{"compound": "(100) face of bare copper", "system": "ordered monolayer of the phosphonic acid C4H11O3P (R-PO(OH)2 → RPO3H* + ½ H2, R = butyl), 5.26 molecules/nm², 2 per cell", "method": "r2SCAN+rVV10 on rev-vdW-DF2 geometries", "remark": "not checked against measurements", "substrate work function before coating [eV]": 4.66}
{"compound": "interstitial F at the coincidence interface of Al-terminated θ-CuAl2(001) with O-terminated α-quartz SiO2(0001)", "system": "one solute atom per 1.08 nm², matched at 3:5 surface cells, rotated by 15°, SiO2 strained by 3.5% and -0.4%", "method": "DFT (r2SCAN)", "remark": "not checked against measurements; an idealized interface, with no sites tried inside the SiO2; the partner has distorted; the conductor would break within itself first; the fracture surfaces are metastable; the bare oxygen-rich face may have a lower form", "free-surface segregation energy (interstitial, bulk CuAl₂ reference, solute on the CuAl₂ fracture face, negative = binding) [eV]": -1.45}
{"compound": "Ge(100)-(2×1), with one H on each dimer atom", "system": "Ge2H6 adsorbed, 1.28 nm² cell, gas at 10 Pa", "method": "transition-state theory on optB88-vdW//r2SCAN+rVV10", "remark": "not checked against measurements", "log10 θ_eq of the intact molecule at 250 °C, neglecting reactions": -8.1}
{"compound": "gaseous MoH(OSiH2OSiH2OH)Cp2", "method": "ωB97X-D3(BJ)", "electric dipole moment [D]": 6.97}